Computed values

Task: estimate the HSE06 result for C16H20CoN14S2 in P-1.
Answer: calculated least direct gap 3.87 eV

Task: estimate the r²SCAN result for YRh2Au in P4/mmm.
Answer: states at the Fermi level per eV per atom of its element (Y 4d) 0.38, states at the Fermi level per eV per atom of its element (Rh 4d) 0.99 and states at the Fermi level per eV per atom of its element (Au 5d) 0.15

Q: What does r2SCAN+rVV10 give for Eu2SiTe2S2 in P21/m?
A: The magnetic moment is 2.0 μB/atom.

Task: estimate the r²SCAN result for LuCd3 in Cmcm.
Answer: interband ε2 (3 eV) 13 and interband ε2 (5 eV) 5.2